Calculated properties

amorphous HfO2 with 6.7×10¹⁴ OH/cm², trichloro(cyclopentadienyl)hafnium adsorbed on a full inhibitor layer of butanethiol (bound by BuSH + OH* → C4H9S* + H2O; 3.3 per nm²), A = 1.19 nm² per cell; transition-state theory on rev-vdW-DF2//r²SCAN+rVV10 (remark: not checked against measurements; one patch of a glass that a learned potential made; with estimated vibrations); Arrhenius activation energy for molecular desorption (250 °C): 1.16 eV; 150 °C rate constant for desorption as the intact molecule, as log10(k/s⁻¹): 5.1; 250 °C rate constant for desorption as the intact molecule, as log10(k/s⁻¹): 7.7; 350 °C rate constant for desorption as the intact molecule, as log10(k/s⁻¹): 9.5
pristine TiN(100), reaction [CH3O3S]* + MoO2Cl2 → Cl* + [CH3O3S]MoO2Cl* at a full inhibitor layer of methanesulfonic acid (bound by MeSO3H → CH3SO3* + ½ H2; 5.6 per nm²), lateral cell area 1.78 nm², under 10 Pa of gas; transition-state theory on optB88-vdW//r²SCAN+rVV10 (remark: not checked against measurements; from a constrained structure, not a true saddle; its electronic state is in doubt; the final products' energy is unknown; with estimated vibrations); log10(net TOF / s⁻¹) at 250 °C, without competing reactions: -42.5; log10(net TOF / s⁻¹) at 400 °C, without competing reactions: -33.5; log10(net TOF / s⁻¹) at 550 °C, without competing reactions: -27.7